Calculated properties

## Pt₃Ag₅ (R3̄m)
DFT (r2SCAN) results
phonon-induced electrical resistivity parallel to the basal plane at 300 K: 5.475 μΩ-cm
c-axis electron-phonon resistivity at 300 K: 5.484 μΩ-cm
electron-phonon coupling parameter: 0.164
300 K electron mean free path: 22.56 nm

## ScAu₄ (I4/m)
AM05 results
computed band-gap energy: 0.00 eV

## CsK₃Cu₃Ag (Pmm2)
PET-OMAD-S (machine-learned potential) results
heat of formation: 0.35 eV/atom

## RbSiH₂ (C2), -1% biaxial strain parallel to (100)
DFT (r2SCAN) results
E_strained − E_unstrained: 0.305 meV per atom
half-trace of the in-plane stress tensor (compression negative): -0.199 GPa

## Hf₂GeS₄Se₂ (Cm), in the Hf₂ZrS₄Se₂ lattice
r2SCAN+D3(BJ) results
average distance from each atom to its closest neighbor: 2.414 Å
mean bond length between the Ge site and its 6 nearest neighbours: 2.551 Å

## Al₃GaPAs₂Sb (P1)
hybrid DFT (HSE06) results
heat of formation: -0.50 eV/atom

## Nb₉Fe₂Ru (C2/m), +2% biaxial strain parallel to (001)
DFT-PBEsol results
DOS near E_F (about ±0.4 eV): 0.823 states/eV per atom
E_strained − E_unstrained: 11.08 meV per atom
half-trace of the in-plane stress tensor (compression negative): 5.429 GPa

## KBSiS₄ (I4̄)
DFT-PBEsol results
shear modulus (VRH average): 11.11 GPa
E_Hill: 30.62 GPa
elastic stiffness constant C11: 81.30 GPa
elastic stiffness constant C12: 28.90 GPa
elastic stiffness constant C13: 29.52 GPa

## Sr₂ZnO₃ (Pnma), +2% biaxial strain parallel to (100)
DFT (r2SCAN) results
first-shell O bond distance (max.): 2.036 Å
strain component in the direction normal to (100): -1.640 %

## In₃GaTeSeS₂ (Pm)
EV93 results
hole conductivity effective mass (directional harmonic mean): 0.960 mₑ

## Cd₄Hg₂STe₅ (P3m1)
hybrid DFT (HSE06) results
volume: 33.7 Å^3/atom

## Mo2IrAl9 (P312)
r2SCAN+SOC results
heat of formation: -0.32 eV/atom

## ReAlGe (P4/nmm)
evGW0@r2SCAN results
computed min. direct gap: 0.823 eV

## ZnGaAlS₂O₂ (C2)
DFT (r2SCAN) results
computed band-gap energy: 1.90 eV

## Y₂CN₂O₂ (P6₃/mmc), ε_[0001] = +1.5%, uniaxial
DFT (r2SCAN) results
low-frequency dielectric constant: 11.4

## HfTi₂AlC₄ (Pmmm)
LAK results
volume: 10.9 Å^3/atom